{"compound": "Ba₃SbBO₃", "space_group": "P6₃/mmc, No. 194", "method": "r2SCAN+rVV10", "hull distance [meV atom⁻¹]": 0.0, "E_coh per atom [eV/atom]": 5.61, "crystal density [g/cc]": 5.04, "heat of formation with spin-orbit effects included [eV/atom]": -2.570}